{"compound": "an isolated pair of neutral Xe and Cs atoms", "system": "lowest electronic state found, relative to the separate atoms", "method": "scalar-relativistic ωB97M-V", "remark": "not checked against measurements", "interatomic potential at 2.4 Å [eV]": 5.442, "interatomic potential at 2.6 Å [eV]": 3.012, "interatomic potential at 2.8 Å [eV]": 1.639, "interatomic potential at 3 Å [eV]": 0.874, "interatomic potential at 3.25 Å [eV]": 0.388, "interatomic potential at 3.5 Å [eV]": 0.168}
{"compound": "hydroxylated m-ZrO2(-111), bridging OH coverage 4.5 nm⁻²", "system": "reaction O-H* + Ru(tmm)(CO)3 → O-Ru(CO)3(tmm·H)* (Ru(tmm)(CO)3 = tricarbonyl(trimethylenemethane)ruthenium) at a full inhibitor layer of aniline (bound by aniline + OH* → C6H6N* + H2O; 2.3 per nm²), less one molecule per cell,, 1.33 nm² periodic slab, gas held at 10 Pa", "method": "transition-state theory on r2SCAN+rVV10", "remark": "not checked against measurements; other bonds change too; the product can fall back, so it assumes a further step that takes 1 s; with estimated vibrations", "log10 of the site-normalised net rate (s⁻¹) at 150 °C, parallel reactions not considered": -11.3, "log10 of the site-normalised net rate (s⁻¹) at 250 °C, parallel reactions not considered": -11.7, "log10 of the site-normalised net rate (s⁻¹) at 350 °C, parallel reactions not considered": -12.0}
{"compound": "O impurity on an interstitial site at the 35.4° Σ27 (1 -4 1)/(-11 -4 5) asymmetric boundary in bcc W", "system": "number 3 of 88 candidate sites, most stable first, ranked by a machine-learned force field, solute areal density 0.78 nm⁻²", "method": "LAK + Landauer transport", "remark": "the same calculation in r2SCAN missed its lab check on pure metals' clean boundaries", "solute-induced increase in specific grain boundary resistance [fΩ m²]": 0.096, "resistance-area product [fΩ m²]": 1.75, "mean electron reflectance with the (1 -4 1) grain as the incident side [%]": 57.6, "mean electron reflectance with the (-11 -4 5) grain as the incident side [%]": 55.9, "specific Landauer conductance (per unit area) [×10¹⁵ S/m²]": 0.3240}
{"compound": "an isolated pair of neutral V atoms", "system": "lowest electronic state found, head-on collision, by centre-of-mass energy", "method": "scalar-relativistic CCSD(T)", "remark": "not checked against measurements", "minimum approach distance at an energy of 1000 eV [Å]": 0.500, "minimum approach distance at an energy of 3000 eV [Å]": 0.3346}
{"compound": "wurtzite AlN with In on 25% of the cation sites, with the dopants filling adjacent basal planes in turn", "system": "stress-free, Al36In12N48 cell", "method": "r2SCAN+rVV10", "ECN of In": 3.9, "mean In bond length [Å]": 2.087, "ECN of Al": 4.0, "mean Al bond length [Å]": 1.917, "ECN of N": 3.8, "mean N bond length [Å]": 1.947}
{"compound": "gas-phase reaction GeMe2(OH)2 → GeMe2(OH) + OH", "method": "a collision-limit estimate on ωB97M-V//PBE0-D3(BJ)", "remark": "not checked against measurements", "upper bound on log10(k∞/s⁻¹) at 200 °C": -30.8, "upper bound on log10(k∞/s⁻¹) at 300 °C": -22.2, "upper bound on log10(k∞/s⁻¹) at 400 °C": -16.2}
{"compound": "interstitial B at the coincidence interface of Al-terminated θ-CuAl2(001) with O-terminated α-quartz SiO2(0001)", "system": "most stable interstitial site, one solute atom per 1.08 nm², matched at 3:5 surface cells, rotated by 15°, SiO2 strained by 3.5% and -0.4%", "method": "r2SCAN", "remark": "not checked against measurements; an idealized interface, with no sites tried inside the SiO2; the partner has distorted", "segregation energy referenced to an interstitial site in bulk CuAl2 (negative values favor segregation) [eV]": -0.84}
{"compound": "GaMe3 adsorbed on Si(111), with one CH3 on each top Si atom", "system": "molecularly adsorbed at 0.87 per nm²", "method": "RPBE-D3//r2SCAN+rVV10", "remark": "not checked against measurements", "adsorbate binding energy E_b (more negative = stronger binding) [eV]": -0.39}
{"compound": "out-diffusion of nitrogen at the (111) face of iridium", "system": "10.3 N/nm² adlayer (6 per cell), initial state: weakest-bound atom at its most stable site up to 2.15 Å deep, final state: at its most stable surface site, others adsorbed throughout", "method": "BEEF-vdW on rescaled rev-vdW-DF2 geometries", "remark": "not checked against measurements", "zero-point-exclusive overall barrier height [eV]": 1.73}
{"compound": "(101)-oriented α-cristobalite SiO2 with 4.9 single surface silanol groups per square nanometer", "system": "etch step (*O)SiF3 + SF4(g) → *OSF3 + SiF4(g) (SF4 breaking the last Si-O back bond; once the site has reacted with 2 HF), supercell cross-section 1.63 nm²", "method": "RPBE//r2SCAN+rVV10", "remark": "not checked against measurements; a better way to the gas may need less", "desorption energy E_des of the volatile product [eV]": -0.25}
{"compound": "an extra Ga atom in hydrogenated amorphous silicon, with 10% H", "system": "charge +1, Fermi level at mid-gap, mean over cells' lowest sites", "method": "PBEsol on r2SCAN geometries", "remark": "not checked against measurements; a learned potential made the glass", "solution energy relative to bulk Ga [eV]": -0.05, "solution energy referenced to the isolated Ga atom [eV]": -3.12}
{"compound": "reaction of SiH2(SiH3)-SiH3 with H2O2/NH3 in water (Si-Si bond oxidation, silicon cluster model)", "system": "extra explicit H2O: 3, etchant: 1 M and preassociated, oxidation: multistep", "method": "LC-ωPBE-D3(BJ)/SMD//B3LYP-D4", "remark": "this method missed its lab check", "G(reactant complex) − G(separated reactants) at 25 °C [kJ/mol]": 26.1, "ΔG‡(TS1) vs. separated reactants (Si–O formation + H transfer, 25 °C) [kJ/mol]": 67.3, "Gibbs energy of the addition intermediate at 25 °C measured from the isolated reactants [kJ/mol]": 63.0, "free energy of the second transition state (formation of the Si-O bond with cleavage of the Si-Si and O-O bonds) with respect to the isolated reactants at 25 °C [kJ/mol]": 106.4, "Gibbs free energy change from the separated reactants to the product complex at 25 °C [kJ/mol]": -454.0}
{"compound": "Si occupying Al sites at the coincidence-lattice interface of Al3Sc(111) against N-terminated TaN(0001) (WC structure)", "system": "interfacial solute density of one atom per 0.87 nm², 1:4 surface cells in coincidence at 0°, TaN side strained by -1.6% and -1.6%", "method": "r2SCAN", "remark": "not checked against measurements; an idealized interface, with no sites tried inside the TaN", "segregation energy at the most stable site, relative to a substitutional site in bulk Al3Sc (negative = favorable segregation) [eV]": -0.12}
{"compound": "TS2 (In–O bond cleavage, In2O3 model cluster In(OH)2(H2O)-OIn(OH)2(H2O), aqueous Cl⁻ etchant)", "system": "3 further explicit waters, etchant at 1 mol/L, a path on which the metal first binds the new group; at this point: In-O breaks", "method": "B3LYP-D4/C-PCM", "In-O bond distance (bond to the leaving group) [Å]": 2.987, "abs(ν_imag) [1/cm]": 94}
{"compound": "Mo (molybdenum)", "space_group": "#229", "system": "substitutional Cu (Mo site) at the 1/2⟨111⟩ dislocation of edge character, b = 1/2⟨111⟩, line direction ⟨112⟩, slip plane (110), defect spacing of 7.7 Å along the line", "method": "PBEsol", "remark": "the same calculation in r2SCAN missed its lab check in other metals", "defect–dislocation interaction energy, with attraction counted as positive [eV]": 1.16}
{"compound": "ZnO (zinc oxide)", "system": "In substituting for Zn, defect charge +1, concentration 1e20 cm⁻³, carrier-phonon scattering not included", "method": "HSE06 (partly with r2SCAN force constants) + T-matrix and Boltzmann transport", "remark": "the same calculation in r2SCAN missed its lab check on dopants that give free carriers; the defect's scattering is probably a little low; the longest shear waves are probably too slow", "mean phonon-defect scattering rate τ⁻¹ at a frequency of 0.5 THz [ns⁻¹]": 0.013, "mean phonon-defect scattering rate τ⁻¹ at a frequency of 1 THz [ns⁻¹]": 0.25}
{"compound": "rhombohedral aluminum fluoride", "system": "interstitial Si atom", "method": "r2SCAN", "remark": "a lower state may be missing; the spin is unsure", "unpaired electron count at charge +4": 0.0}
{"compound": "tetragonal (P42/nmc) Hf0.5Zr0.5O2 with S on 6.25% of the anion sites", "system": "fully relaxed, single Hf16Zr16O60S4 SQS", "method": "r2SCAN+rVV10", "remark": "the tetragonal cell is distorted, and is tetragonal only on average", "mean Z* of Hf [e]": 5.27, "mean Z* of Zr [e]": 5.31, "mean Z* of O [e]": -2.69, "mean Z* of S [e]": -1.94}
{"compound": "a-In-Zn-O (cation ratio In:Zn = 1:1)", "system": "O atom (bonded to 3 In and 1 Zn; to 2 In and 1 Zn without the defect; 3.03 Å from the defect) at interstitial H (charge -1; as a hydroxyl; nearest metals In at 2.6 Å, In at 2.6 Å, Zn at 2.7 Å, In at 2.7 Å and In at 2.9 Å)", "method": "r2SCAN", "remark": "not checked against measurements; a learned potential made the glass; it may ionize in a larger cell; metals trap two of the electrons, and in HSE06 such forms are almost never as stable as charge +1; without the cell's charged background, about 0.2 eV higher per unit of positive charge; with the core hole its sign may differ", "initial-state O 1s core-level shift (CLS) from the mean O binding energy in the defect-free film [eV]": 0.23, "initial-state O 1s core-level shift (CLS) from the same atom's binding energy in the pristine structure [eV]": -0.07}
{"compound": "dissociation of gaseous BiCl into Bi and Cl atoms", "method": "PBE0-D3(BJ)//ωB97X-D3(BJ)", "remark": "not checked against measurements", "bond dissociation energy at 0 K [eV]": 3.14}
{"compound": "cubic boron nitride", "system": "F substituting for N, q = +1, S = 1/2, n_def = 1 × 10²⁰ cm⁻³, T = 300 K, RTA solution, no scattering by free electrons or holes", "method": "HSE06 (partly with r2SCAN force constants) + T-matrix and Boltzmann transport", "remark": "the same calculation in r2SCAN missed its lab check on dopants that give free carriers; the defect's scattering is probably a little low; leaves out scattering by the defect's spin or reorientation; from a small supercell, whose images affect the defect strongly; rough, as an atom is too loosely held to be harmonic; rough, as its distortion may be an artifact of one k-point", "frequency below which phonons contribute 50% of κ_L [THz]": 11, "phonon mean free path at 50% cumulative thermal conductivity [nm]": 110}
{"compound": "H-loss channel forming CHCl⁻ in DEA to gaseous CH2Cl", "method": "CCSD(T)//ωB97X-D3(BJ)", "remark": "not checked against measurements", "thermodynamic energy threshold E_thr at 0 K [eV]": 3.10}
{"compound": "gas-phase reaction Ti(N(CH3)2)2Cl2 → Ti(CH3NCH2)Cl2 + HN(CH3)2", "method": "rev-vdW-DF2//PBE0-D3(BJ)", "remark": "not checked against measurements", "reaction enthalpy at 298 K [kJ/mol]": 219.3}
{"compound": "β-Si3N4", "space_group": "P63/m", "system": "interstitial C, charge +3, spin 1/2, about Cs symmetry, nucleus: N with 3 Si at 1.72 to 1.75 Å, 2.61 Å from the atom with the most spin", "method": "DD-PBE0 on HSE06 geometries", "¹⁴N Fermi contact hyperfine constant [MHz]": 4.19, "¹⁴N anisotropic hyperfine constant b (A∥ = a + 2b) [MHz]": 1.14, "quadrupolar coupling constant C_Q for nitrogen-14 [MHz]": -2.22, "Voronoi atomic spin population ρ [electrons]": 0.021}
{"compound": "gaseous SnHI", "system": "name: hydridoiodotin", "method": "B2GP-PLYP-D3(BJ)//ωB97X-D3(BJ)", "remark": "not checked against measurements", "IE_v [eV]": 8.74, "adiabatic ionization potential [eV]": 8.65, "adiabatic electron affinity [eV]": 1.54}
{"compound": "CH3N(CH2)CCHN(CH2)CH2(ads) → CH3N(CH)CCHN(CH2)CH2(ads) + H(ads) on Ni-terminated δ-Ni2Si(100) (axes b < a < c)", "method": "optB88-vdW//rev-vdW-DF2", "remark": "the same calculation in rev-vdW-DF2 missed its lab check", "barrier height from the adsorbed reactant to the transition state [eV]": 0.62}
{"compound": "cyclo[CH2CH2CH2CHCH]_ads → cyclo[CH2CH2CHCHCH]_ads + H_ads at the cobalt (0001) surface", "method": "harmonic transition-state theory on RPBE//rev-vdW-DF2", "log10 of the reverse rate coefficient in s⁻¹ per surface site at 300 °C, for unit coverages of the reacting species": 8.8, "log10 of the reaction probability per gas-surface collision at 300 °C": -10.9}
{"compound": "layered hexagonal (held flat) AlN with Si on 12.5% of the cation sites and compensating vacancies on 4.17% of the cation sites", "system": "stress-free, one quasi-random Al40Si6N48 cell", "method": "r2SCAN", "remark": "not checked against measurements", "a-axis lattice parameter [Å]": 3.264, "unit-cell dimension along the c axis [Å]": 4.141}
{"compound": "gas-phase dissociative electron attachment e⁻ + BH2(OSiMe3) → BH2⁻ + OSiMe3", "method": "CCSD(T)//ωB97X-D3(BJ)", "remark": "not checked against measurements; a ground state's spin is unsure", "thermodynamic energy threshold E_thr at 0 K [eV]": 6.33}
{"compound": "Tl2PdSe2", "space_group": "#55", "system": "after r2SCAN structural relaxation, unit cell with c < a < b", "method": "r2SCAN", "remark": "without dispersion, so weakly bound layers or chains may lie too far apart; its Fermi surface is small, so slight doping could change this greatly; it has a gap, or nearly one, in some functional, so may be no metal", "G/A (ballistic) across (111) [×10¹⁵ S/m²]": 0.00994}
{"compound": "amorphous InGaZnO4 with a low mass density of 4.75 g cm⁻³", "system": "O atom (of those within 4 Å) whose 1s level changes most at an O vacancy holding one H (charge -1; with two electrons trapped on metals)", "method": "LAK ΔSCF on r2SCAN geometries", "remark": "not checked against measurements; a learned potential made the glass; some sites may ionize in a larger cell; some sites aren't minima in HSE06; some sites include a lasting rearrangement of the glass; most sites are probably less stable than at charge +1", "intersite spread in the chemical shift of the O 1s photoelectron binding energy (1σ, 24 sites) [eV]": 0.40}
{"compound": "SiH3(NMe2) adsorbed on θ-TaN(0001), with a full layer of NH in the places of the next N", "system": "molecularly adsorbed at 1.12 per nm²", "method": "r2SCAN+rVV10", "remark": "an idealized termination", "surface distortion energy [eV]": 0.00, "E_def(adsorbate) [eV]": 0.00, "adsorbate-surface interaction energy relative to the deformed fragments [eV]": -0.48, "nonlocal vdW term of the adsorption energy [eV]": -0.35}